DFT results

Compound  Symmetry  Case  Theory  Remark  Result
TlNiGaF6 (thallium nickel gallium fluoride)  No. 149  neutral Tl self-interstitial (Tl_i), 27 atoms per supercell, pure elements as reference  DFT (PBEsol)  -  formation enthalpy 0.96 eV
Hg2Zn5Se7 (mercury zinc selenide)  No. 44  neutral Se vacancy (V_Se) (site 2 of 4), 28-atom simulation cell  hybrid DFT (HSE06)  -  average displacement of first-nearest-neighbor atoms away from the defect site -0.131 angstrom; greatest distance moved by any host atom 0.681 angstrom
wolframite InTaO4  P2/c  La substituting for Ta, 1 in 4  DFT (r2SCAN)  -  unit-cell edge length a 4.979 angstrom; cell length b 5.850 angstrom; unit-cell edge length c 5.282 angstrom; mean dopant-site bond length (CN = 6) 2.361 angstrom; volume change per atom 6.052 %
baddeleyite-type TaNO  -  substitutional Co impurity at the Ta site (Co_Ta), sublattice concentration 1/8  N12  doubtful: it includes the strain energy of another functional's geometry  energy of substitution 7.66 eV
Sc-Zr-Ni compound Sc4ZrNi5  No. 123  -  r2SCAN+rVV10  -  atomic volume 15.6 A^3/atom
Na2MnSnO4 (sodium manganese tin oxide)  No. 10  neutral Mn vacancy (V_Mn), 32 atoms per supercell, pure elements as reference  DFT (PBEsol)  -  formation enthalpy -0.02 eV
NbPd3Au5  Imm2  -  DFT (r2SCAN)  -  atomic volume 16.6 A^3/atom
Ta-Nb-Mo compound TaNb2Mo5  No. 139  (100) surface plane, 9.0 Å thick film  hybrid DFT (HSE06)  -  near-Fermi-level density of states (DOS, window half-width ≈ 0.2 eV) 0.601 states/eV per atom
Sc-Hf-Cu compound Sc4HfCu5  No. 123  (101) surface plane, 9.4 Å thick film  DFT (r2SCAN)  -  E_vac − E_F 3.67 eV
LiMgCl2Br  P21/m  -  AM05  -  electron band mass 0.37 mₑ
B1 HfC  -  -  vdW-DF-cx  -  near-Fermi-level density of states (DOS, window half-width ≈ 0.4 eV) 0.134 states/eV per atom
Al2Ga2BAs5  No. 160  -  WC  doubtful: the gap is so narrow that the bands may be inverted  direction-averaged hole mass m_h (harmonic mean) 0.106 mₑ
SrW4O12 (strontium tungsten oxide)  No. 229  neutral W vacancy (V_W), 34-atom simulation cell  DFT (PBEsol)  -  near-Fermi-level density of states (DOS, window half-width ≈ 0.4 eV) 0.357 states/eV per atom
Ti2NbTa2C5 (titanium niobium tantalum carbide)  No. 166  substitutional W impurity at the Ti site (W_Ti), sublattice concentration 1/8  DFT (r2SCAN)  -  unit-cell edge length a 3.125 angstrom; unit-cell edge length c 38.21 angstrom; mean dopant-site bond length (CN = 6) 2.185 angstrom; volume change per atom -0.066 %
Fe3Si  Fm-3m  Hf substituting for Fe (next to 4 Fe and 4 Si), 1 in 24  r2SCAN+rVV10  -  near-Fermi-level density of states (DOS, window half-width ≈ 0.4 eV) 0.675 states/eV per atom; degree of spin polarisation around E_F -43.34 %; total spin moment per cell 51.08 μB; largest on-site spin moment 2.745 μB
Zr-Pd-Cu compound ZrPd2Cu  No. 59  (100) surface plane, 6.8 Å thick film  DFT (r2SCAN)  -  E_vac − E_F 4.20 eV